DFT results

L12-ordered Fe₃Pd by PBEsol+DMFT → largest screened d-shell local moment in the paramagnetic phase 2.118 Bohr magnetons, maximum instantaneous local moment of a d shell 2.550 Bohr magnetons
NiIn₂GeO₆ (space group R3, #146), gallium-on-germanium substitution, 1 in every 4 substituted by DFT (r2SCAN) → net magnetic moment of the simulation cell (spin only) 7 Bohr magnetons, maximum site-projected spin moment 1.676 Bohr magnetons
Hf3Ge2 (space group P4/mbm), V substituting for Ge, 1 in 12 by DFT (r2SCAN) → energy of substitution 2.7 eV
NaN₃ (101̄0) surface (space group R3̄m, #166), thickness t = 7.4 Å by LAK → electron affinity 2.3 eV
SnTeO₅ (space group C2/c, #15) by DFT-PBEsol → m_e* 0.42 mₑ
MgZrO₃ (space group I4/mcm, #140) by SevenNet-0+D3(BJ) (machine-learned potential) → V/N 13 A^3/atom
Cu₃AgZn₂Si₂S₈ (space group P1, #1) by DFT (r2SCAN) → enthalpy of formation -0.7 eV/atom
hexagonal Mn3Sn (space group P63/mmc), Ge substituting for Sn, 1 in 6 by DFT-PBEsol → energy of substitution -0.5 eV
Ge7Si5C2 (space group R3m), Ga substituting for Ge (site 7 of 7), 1 in 21 by GFN1-xTB (tight binding) → DOS near E_F (about ±0.4 eV) 0.132 states/eV per atom
Fe₃Al (0001) surface (space group P6₃/mmc, #194), thickness t = 10.3 Å by DFT-PBEsol → work function 4.9 eV
Ca2Al2O5 (space group Ima2), Ta substituting for Al (4-fold site), 1 in 8 by PET-OMat-S (machine-learned potential) → energy of substitution 3.7 eV
IrPTe (001) surface (space group P2₁3, #198), thickness t = 6.0 Å by SG4 → ionisation energy 4.8 eV